We ran LAK on r²SCAN geometries on an In atom (bonded to 5 O at 2.12 to 2.34 Å) in amorphous InGaZnO_x (In/Ga/Zn molar ratio 3/1/2) (defect-free quenched configuration #7) (remark: such values missed their lab check, which had only other elements; a learned potential made the glass) and found that its ¹¹⁵In NQCC (C_Q) is 125 MHz.